Computed values

Crystal & Theory & Remark & Result \\
\hline
amorphous SiYO$_x$N$_y$ (Si:Y = 77:23, O:N = 34:66) & r2SCAN with HSE06's shift & a learned potential made the glass & calculated Tauc gap 4.33 eV; refractive index at 633 nm 1.979 \\
amorphous SiAlTiO$_x$N$_y$ (Si:Al:Ti = 64:30:6, O:N = 93:7) & DFT-r2SCAN & a learned potential made the glass & formation energy -2.804 eV/atom \\
amorphous Al$_{0.62}$Sr$_{0.38}$O$_{1.31}$ & r2SCAN with HSE06's shift & a learned potential made the glass & calculated Tauc gap 5.09 eV; refractive index at 633 nm 1.681 \\
amorphous SiO$_2$ & DFT-r2SCAN & a learned potential made the glass & static dielectric constant 3.71 \\
amorphous Ti50Nb40W10 oxide & r2SCAN+rVV10 & a learned potential made the glass & density 4.512 g/cm³; Young's modulus 96.0 GPa; mean coordination of the cations 5.61; mean bond length 1.944 Å; formation energy -2.97 eV/atom \\
amorphous SiBO$_x$N$_y$ (Si:B = 65:35, O:N = 45:55) & r2SCAN+rVV10 & a learned potential made the glass & density 2.523 g/cm³; Young's modulus 140 GPa; mean coordination of the cations 3.62; mean bond length 1.621 Å; formation energy -1.73 eV/atom \\
amorphous In$_{0.49}$Sn$_{0.4}$Ga$_{0.11}$O$_{1.7}$ & r2SCAN+rVV10 & a learned potential made the glass & density 6.673 g/cm³; Young's modulus 122 GPa; mean coordination of the cations 5.70; mean bond length 2.106 Å; formation energy -1.80 eV/atom \\
amorphous 44ZrO2·29SiO2·27HfO2 & r2SCAN+rVV10 & a learned potential made the glass & density 5.607 g/cm³; Young's modulus 113 GPa; mean coordination of the cations 5.64; mean bond length 2.021 Å; formation energy -3.45 eV/atom \\
amorphous Ag$_{0.19}$Ge$_{0.43}$Te$_{0.38}$ & r2SCAN+rVV10 & a learned potential made the glass & density 6.199 g/cm³; Young's modulus 39.9 GPa; mean coordination 4.04; mean bond length 2.720 Å; formation energy 0.0754 eV/atom \\
amorphous Hf$_{0.57}$Ti$_{0.43}$O$_2$ & r2SCAN+rVV10 & a learned potential made the glass & density 7.205 g/cm³; Young's modulus 130 GPa; mean coordination of the cations 6.08; mean bond length 2.042 Å; formation energy -3.54 eV/atom \\
amorphous Hf$_{0.74}$Si$_{0.26}$O$_2$ & DFT-r2SCAN & a learned potential made the glass & static dielectric constant 14.0 \\
amorphous HfBaO$_x$N$_y$ (Hf:Ba = 68:32, O:N = 50:50) & r2SCAN with HSE06's shift & a learned potential made the glass & calculated Tauc gap 3.24 eV; refractive index at 633 nm 2.269 \\
amorphous Zr$_{0.72}$Ta$_{0.28}$O$_{2.14}$ & DFT-r2SCAN & a learned potential made the glass & static dielectric constant 22.5 \\
amorphous SiAlO$_x$N$_y$ (Si:Al = 53:47, O:N = 61:39) & r2SCAN+rVV10 & a learned potential made the glass & density 2.951 g/cm³; Young's modulus 171 GPa; mean coordination of the cations 4.16; mean bond length 1.761 Å; formation energy -2.27 eV/atom \\
amorphous Ba$_{0.5}$Ta$_{0.5}$O$_{1.75}$ & DFT-r2SCAN & a learned potential made the glass & static dielectric constant 13.9 \\
amorphous Si$_{0.6}$Mg$_{0.32}$Al$_{0.08}$O$_{1.64}$ & DFT-r2SCAN & a learned potential made the glass & static dielectric constant 6.10 \\
amorphous Ta$_{0.57}$Ga$_{0.34}$La$_{0.09}$O$_{2.07}$ & r2SCAN with HSE06's shift & a learned potential made the glass & calculated Tauc gap 4.97 eV; refractive index at 633 nm 1.985 \\
amorphous As$_{0.2}$Sb$_{0.18}$Se$_{0.62}$ & a learned potential & - & density 4.720 g/cm³; number density 33.11 atoms/nm³ \\
amorphous In71Sn18Al11 oxide & r2SCAN with HSE06's shift & a learned potential made the glass & refractive index at 633 nm 2.078 \\
amorphous Nb37W36La20Si7 oxide & r2SCAN+rVV10 & a learned potential made the glass & mean coordination of the cations 5.63; mean bond length 2.057 Å; formation energy -2.77 eV/atom \\
amorphous SiYCaO$_x$N$_y$ (Si:Y:Ca = 78:16:6, O:N = 41:59) & r2SCAN with HSE06's shift & a learned potential made the glass & calculated Tauc gap 4.78 eV; refractive index at 633 nm 1.911 \\
amorphous Hf$_{0.5}$Zr$_{0.29}$Y$_{0.21}$O$_{1.895}$ & DFT-r2SCAN & a learned potential made the glass & static dielectric constant 20.4 \\
amorphous In69Zn23Ge8 oxide & DFT-r2SCAN & a learned potential made the glass & static dielectric constant 15.0 \\
amorphous Si$_{0.82}$Al$_{0.18}$O$_{1.91}$ & r2SCAN+rVV10 & a learned potential made the glass & density 2.277 g/cm³; Young's modulus 71.4 GPa; mean coordination of the cations 4.01; mean bond length 1.639 Å; formation energy -2.99 eV/atom \\
amorphous Si$_{0.62}$Al$_{0.33}$Ti$_{0.05}$O$_{1.835}$ & DFT-r2SCAN & a learned potential made the glass & formation energy -2.963 eV/atom \\
amorphous Ge$_{0.15}$Te$_{0.78}$Se$_{0.07}$ & r2SCAN with HSE06's shift & a learned potential made the glass & refractive index at 1550 nm 4.443 \\
amorphous Hf$_{0.45}$Ta$_{0.33}$Al$_{0.22}$O$_{2.055}$ & r2SCAN with HSE06's shift & a learned potential made the glass & calculated Tauc gap 4.90 eV; refractive index at 633 nm 2.027 \\
amorphous In$_{0.13}$As$_{0.36}$Sb$_{0.2}$S$_{0.31}$ & r2SCAN with HSE06's shift & a learned potential made the glass; this method failed a lab check: Tauc gap, between like materials & calculated Tauc gap 0.666 eV \\
amorphous In$_{0.51}$Zn$_{0.29}$Sn$_{0.2}$O$_{1.46}$ & r2SCAN with HSE06's shift & a learned potential made the glass & refractive index at 633 nm 2.113 \\
amorphous Zn$_{0.65}$Ga$_{0.19}$Sn$_{0.16}$O$_{1.255}$ & r2SCAN with HSE06's shift & a learned potential made the glass & refractive index at 633 nm 2.013 \\
amorphous SiAlO$_x$N$_y$ (Si:Al = 89:11, O:N = 35:65) & r2SCAN with HSE06's shift & a learned potential made the glass & calculated Tauc gap 5.14 eV; refractive index at 633 nm 1.884 \\
amorphous Hf$_{0.78}$Zr$_{0.12}$Ta$_{0.1}$O$_{2.05}$ & r2SCAN with HSE06's shift & a learned potential made the glass & calculated Tauc gap 5.10 eV; refractive index at 633 nm 2.112 \\